Computed values

crystal  case  method  remark  C-H separation at the saddle point for the dissociating bond [Å]  magnitude of the TS imaginary frequency with the slab atoms held fixed [cm⁻¹]  net adsorbate charge at the transition state from Bader analysis [e]  zero-point vibrational energy correction to the forward reaction barrier [eV]
reaction Ir(MeCp)(chd)* → Ir(cyclo[CH2CHCHCHCHCH])(MeCp)* + H* on Ir(111) precovered with 5.6 CO per nm²  1.61 nm² cell, chd: 1,3-cyclohexadiene  rev-vdW-DF2  -  1.45  500  0.67  -0.11
CH3CHNCH3(ads) → CH3CNCH3(ads) + H(ads) on CoSi2(110) with mixed Co/Si termination  -  rev-vdW-DF2  -  1.50  671  -1.19  -0.16
reaction Ru(EtCp)(dmpd)* → Ru(cyclo[C(CH2CH3)CCHCHCH])(dmpd)* + H* on Ru(10-15) precovered with 5.9 CO per nm²  1.69 nm² cell, dmpd: 2,4-dimethylpentadienyl  rev-vdW-DF2  the barrier may be too high, as the path starts above the reactants' lowest state  1.56  669  -0.34  -0.15
surface reaction Mo(CH2CHCHCH2)3_ads → Mo(CH2CHCHCH2)2(CH2CHCHCH)_ads + H_ads on Mo(110) with 9.1 × 10¹⁴ cm⁻² of preadsorbed NH  1.75 nm² surface supercell  rev-vdW-DF2  the layer has a lower arrangement that the search missed; the barrier may be too low, as DFT didn't follow the whole path  1.61  830  -1.41  -0.18